Crystal, Space group, Method, N(E_F) [per eV per atom]
Ca3Mg, P6_3/mmc, DFT-r2SCAN, 1.14
NiCrTe4, C2/m, r2SCAN+rVV10, 0.37
CoTe2I, P-1, r2SCAN+rVV10, 0.50
LaCoAl4, Pmma, DFT-r2SCAN, 0.20
Sr4Zn3Si, Pmm2, DFT-r2SCAN, 0.64
Ge4Te2SeS, Fmm2, r2SCAN+rVV10, 0.004
Sc2BiSe, R3m, DFT-r2SCAN, 0.59
Ta2Pd9Al, P4/mmm, DFT-r2SCAN, 0.63
Fe3Nb(PO4)6, R3, r2SCAN+U, 0.26
Y4GaSnN, Cmcm, DFT-r2SCAN, 0.10
YCoSn, P-62m, DFT-r2SCAN, 0.46
Pd3InAl2, P4/mmm, DFT-r2SCAN, 0.25
CePdPb, P-62m, DFT-r2SCAN, 0.37
PtAu14In, Amm2, DFT-r2SCAN, 0.29
Ba2Si3, Cmcm, DFT-r2SCAN, 0.39
Li2NiAl8, P4/mmm, DFT-r2SCAN, 0.27
LaPd10Cu2, Fmmm, DFT-r2SCAN, 0.90
HfZrPdAg, P4mm, DFT-r2SCAN, 0.48
MoCrIr2, Pmm2, DFT-r2SCAN, 0.57
ScZr2Rh9, P4/mmm, DFT-r2SCAN, 0.91
Ca2Pd5InAl2, P4/mbm, DFT-r2SCAN, 0.36
La8ZnSi2, C2/m, DFT-r2SCAN, 1.00
Ru2PdGa4, I4/mmm, DFT-r2SCAN, 0.40
Cr6AlGe, Pm-3, DFT-r2SCAN, 0.43
La5Ga2Bi2, Cmce, r2SCAN+rVV10, 0.54
Mg3RhZn, Pmmn, DFT-r2SCAN, 0.39
Mg16Al12Si, Cm, DFT-r2SCAN, 0.37
La12Co6Ag, Im-3, DFT-r2SCAN, 0.90
Ca2PdScO6, P2_1/c, DFT-r2SCAN, 0.47
LaPdBeN, P4/nmm, DFT-r2SCAN, 0.24
Y2Rh3Zn, R-3m, DFT-r2SCAN, 0.60
AgZn8Ga2, C2/m, DFT-r2SCAN, 0.25